Simulation summary

A (10-10)-oriented surface of intermetallic MgSc2Hf (R-3m, no. 166) (film 4.6 angstroms in thickness) was studied in r²SCAN+SOC, where its density of states N(E) averaged over approximately EF ± 0.2 eV equals 1.628 states/eV per atom.

Within DFT-PBEsol, CoVS3 (P21/m) is found to have a B0 of 101 GPa.

Within mBEEF, a film, in (010) orientation, of tantalum platinum silicide (TaPt2Si3) (film thickness ~9 Å, plane indexed on the ordered lattice, Ti replacing the outermost Ta atoms) is found to have a work function of 4.06 eV.

A (010)-oriented surface of cadmium tin oxide (CdSnO3) (P2_1/m, no. 11) (film 9.8 angstroms in thickness) was studied in DFT-r2SCAN, where its ionization energy equals 6.24 eV.

Within MACE-MPA-0 (machine-learned potential), a (100)-oriented surface of indium manganese fluoride (InMnF3) (C2/m, no. 12) (film 16.2 angstroms in thickness) (remark: not the ground state) is found to have an E_surf of 0.21 J m⁻².

Within rMS-RPBEl, a (010)-oriented surface of CoSb2-type IrN2 (film 7.3 angstroms in thickness) is found to have a work function of 4.73 eV.

titanium rhodium arsenide (TiRhAs) (Pnma, no. 62) was studied in DFT-r2SCAN (remark: doubtful: the average over energy may be far from the value at the Fermi level itself, and can even change the other way), where its density of states N(E) averaged over approximately EF ± 0.4 eV equals 0.406 states/eV per atom.

CrSbSe3 (Pnma, no. 62) was studied in DFT (LDA), where its maximum atom-resolved spin moment equals 3.339 μB.

As substituting for P (4-fold site) in BaCu2P2 (Cmme) (1 in 12) was studied in r²SCAN+SOC (remark: doubtful: it includes the strain energy of another functional's geometry), where its ΔE_sub equals -0.03 eV.

intermetallic LaPtInGa2 (P4/nmm, no. 129) was studied in OFR2 (remark: doubtful: it includes the strain energy of another functional's geometry), where its E_f equals -0.83 eV/atom.

A neutral C-on-Si antisite (C(Si)) (4-fold site) in Si5C3 (I-42m, no. 121) (32-site supercell) was studied in DFT-HSE06, where its theoretical largest energy gap near the Fermi level equals 1.037 eV and its theoretical energy separation between the highest filled and lowest empty states equals 1.037 eV.

An As-for-N substitution (As(N)) in Zr4BN2 (P2_1/m, no. 11) (1 in every 8 substituted) was studied in DFT-r2SCAN, where its density of states N(E) averaged over approximately EF ± 0.4 eV equals 0.408 states/eV per atom.